hexagonal Ti2ZrHf6 [P6/mmm] was studied in r2SCAN, where its CIE L* equals 80, its a* value equals -1, its b* value equals 2 and its CIE 1976 a,b chroma equals 2.

Within r2SCAN+U, trigonal Nb2MnBa3O9 [P-3m1] is found to have an average Ba Bader charge of 1.60 e, an average Mn Bader charge of 1.56 e, an average Nb Bader charge of 2.81 e and an average O Bader charge of -1.33 e.

Mg2RuAl [P4mm] was studied in r2SCAN, where its ruthenium 4d occupation number per atom equals 7.9, its normalized first moment of the occupied Ru 4d projected density of states about EF equals -1.98 eV, its aluminum 3p occupation number per atom equals 2.6 and its normalized first moment of the occupied Al 3p projected density of states about EF equals -3.21 eV.

Within r2SCAN, Sb-121 Mossbauer data on tetragonal InNi4La2Sb3 [P-4m2] is found to have an average isomer shift relative to InSb of 2.04 mm/s.